First-principles data

## BaAuGe2 (Cmcm)
r2SCAN meta-GGA results
remark: metallic, and in good metals electrons carry most of the heat
ratio of bulk modulus to shear modulus: 2.14
longitudinal speed of sound: 3.33 km s⁻¹
shear sound velocity: 1.79 km s⁻¹
average sound velocity: 2.00 km s⁻¹
ΘD: 200 K
minimum lattice contribution to the thermal conductivity: 0.43 W/(m K)